{"compound": "thallium bismuth diselenide (TlBiSe2)", "space_group": "Amm2, orthorhombic", "method": "DFT-PBE", "formation energy [eV per atom]": -0.4}
{"compound": "BaFe2N2", "space_group": "Ibam, orthorhombic", "method": "DFT-PBEsol", "formation energy [eV per atom]": -0.5}